{"compound": "In7GaAs4Sb4", "space_group": "Pm", "method": "r2SCAN", "theoretical energy of the lowest unoccupied state relative to the highest occupied state [eV]": 0.000}
{"compound": "hexagonal perovskite barium nickel trioxide", "system": "point defect Si_O, 1 in 18", "method": "DD-r2SCANH", "theoretical energy of the lowest unoccupied state relative to the highest occupied state [eV]": 1.893, "total magnetization of the cell [Bohr magnetons]": 4, "largest local spin magnetic moment μ_spin [Bohr magnetons]": 0.950}
{"compound": "In6PAs2Sb3", "space_group": "Cm", "system": "point defect As_i[0], 24-atom cell", "method": "HSE06", "remark": "doubtful: the moment doesn't fit the electron count, so bands are partly filled on this k-mesh", "theoretical energy of the lowest unoccupied state relative to the highest occupied state [eV]": 0.000, "total magnetization of the cell [Bohr magnetons]": 0.500, "largest local spin magnetic moment μ_spin [Bohr magnetons]": 0.234}
{"compound": "FrRbMnF5", "space_group": "Pmmm", "method": "PBEsol", "theoretical energy of the lowest unoccupied state relative to the highest occupied state [eV]": 1.093}
{"compound": "ordered Sn0.125Ge0.75Si0.125", "space_group": "Amm2", "system": "point defect Ge_Sn[0], 32-atom cell", "method": "B3LYP", "theoretical energy of the lowest unoccupied state relative to the highest occupied state [eV]": 0.155}
{"compound": "ordered HgSe0.5Te0.5", "space_group": "I-42d", "method": "TM", "theoretical energy of the lowest unoccupied state relative to the highest occupied state [eV]": 0.000}
{"compound": "Hg3ZnS2Se2", "space_group": "Cmm2", "system": "neutral Hg-on-Zn antisite, 32-atom cell", "method": "r2SCAN-L", "theoretical energy of the lowest unoccupied state relative to the highest occupied state [eV]": 0.000}
{"compound": "In4Ga3As3Sb4", "space_group": "P1", "method": "r2SCAN+rVV10", "theoretical energy of the lowest unoccupied state relative to the highest occupied state [eV]": 0.097}
{"compound": "CuN3C3H4Cl", "space_group": "P-1", "system": "point defect C_i[0], 24-atom cell", "method": "r2SCAN0", "theoretical energy of the lowest unoccupied state relative to the highest occupied state [eV]": 2.893, "total magnetization of the cell [Bohr magnetons]": 2}
{"compound": "ordered SnS0.75SeTe0.25", "space_group": "Pm", "system": "point defect V_Sn[0] (next to 4 S and 2 Se), 24-atom cell", "method": "LDA", "theoretical energy of the lowest unoccupied state relative to the highest occupied state [eV]": 0.097}
{"compound": "karrooite (magnesium dititanate)", "space_group": "Cmcm", "system": "point defect Cu_Ti, 8.33% Cu", "method": "PBE0", "theoretical energy of the lowest unoccupied state relative to the highest occupied state [eV]": 2.384, "total magnetization of the cell [Bohr magnetons]": 1, "largest local spin magnetic moment μ_spin [Bohr magnetons]": 0.732}
{"compound": "Cu2CdSiS4", "space_group": "Pmn21", "system": "point defect Co_Si, 1 in 4", "method": "PBEsol", "theoretical energy of the lowest unoccupied state relative to the highest occupied state [eV]": 0.000}